r²SCAN+D4 predicts that wulfenite (lead molybdate) (I4_1/a) has a theoretical direct band gap of 3.17 eV.